Simulation summary

tetragonal Pt5Ni4 intermetallic (I4/mmm, tetragonal), (110) surface, slab thickness = 11.3 Å by PBEsol => work function Φ 5.52 eV
trigonal CHfNTa (P3m1, trigonal), (11-20) surface, slab thickness = 9.3 Å by r2SCAN => work function Φ 3.92 eV
hexagonal PdSn intermetallic (P63/mmc, hexagonal), (11-20) surface, slab thickness = 6.1 Å by r2SCAN => work function Φ 4.52 eV
BaIr (P63/mmc), (11-20) surface, 10.9 Å film by HSE06 => work function Φ 2.26 eV
monoclinic lanthanum tungsten molybdenum carbide (La2WMoC3) (Cm, monoclinic), (010) surface, slab thickness = 3.4 Å by HSE06 => work function Φ 2.01 eV
tetragonal LaTi2Rh2 intermetallic (I4/mmm, tetragonal), (100) surface, slab thickness = 8.5 Å by PBEsol => work function Φ 3.70 eV
orthorhombic YPdGa2 intermetallic (Cmcm, orthorhombic), (010) surface, slab thickness = 10.0 Å by vdW-DF2 => work function Φ 3.15 eV
Au2Pd3Sn2 (C2/m), (001) surface, 13.0 Å film by r2SCAN => work function Φ 4.60 eV
hexagonal titanium tin nitride (Ti2SnN) (P63/mmc, hexagonal), (11-20) surface, slab thickness = 4.7 Å by r2SCAN => work function Φ 3.43 eV
Ta2WMn (Pmma), (100) surface, 8.9 Å film by BEEF-vdW => work function Φ 4.84 eV
InSb5Se4Te5, neutral antisite Sb on the Se sublattice (site 1 of 4) in a sheet, 30-atom simulation cell by optB88-vdW (remark: doubtful) => work function Φ 5.06 eV
V2TiMoO8 (Immm), (010) surface, 9.8 Å film by LDA (remark: doubtful) => work function Φ 5.13 eV
tetragonal beryllium boride (Be4B) (P4/nmm, tetragonal), (100) surface, slab thickness = 8.3 Å by r2SCAN+D3(BJ) => work function Φ 4.93 eV
tetragonal BFe2, (101) surface, slab thickness = 6.4 Å by MS2 => work function Φ 4.24 eV; vs experiment: BFe2 (I4/mcm): work function = 3.3 eV
Nb3W4Mo4 intermetallic, (100)-oriented film, around 14 Å in thickness, indices relative to the ordered structure's axes, outermost W exchanged for Al by HISS => work function Φ 4.66 eV
monoclinic CO5Sc5 (C2/m, monoclinic), (100) surface, slab thickness = 4.7 Å by PBEsol => work function Φ 2.42 eV
tetragonal TiWCu intermetallic (P4/nmm, tetragonal), (100) surface, slab thickness = 6.3 Å by r2SCAN+D3(BJ) => work function Φ 3.98 eV
trigonal C2Sb2Ti3V (P3m1, trigonal), (11-20) surface, slab thickness = 8.0 Å by r2SCAN+SOC => work function Φ 4.15 eV
hexagonal tantalum zinc gallium carbide (Ta4ZnGaC2) (P-6m2, hexagonal), (11-20) surface, slab thickness = 4.6 Å by PBEsol => work function Φ 3.84 eV
WTiSi2C4 (P3m1), (11-20) surface, 7.9 Å film by r2SCAN => work function Φ 4.19 eV
tetragonal TaPt8 intermetallic (I4/mmm, tetragonal), (001) surface, slab thickness = 7.8 Å by PBEsol => work function Φ 5.39 eV
tetragonal YAg8 intermetallic (I4/mmm, tetragonal), (100) surface, slab thickness = 8.8 Å by r2SCAN+SOC => work function Φ 4.30 eV
monoclinic SSb2W (C2/m, monoclinic), (010) surface, slab thickness = 6.4 Å by HSE06 => work function Φ 4.18 eV
tetragonal Ti8Nb intermetallic (I4/mmm, tetragonal), (001) surface, slab thickness = 8.0 Å by r2SCAN+SOC => work function Φ 4.04 eV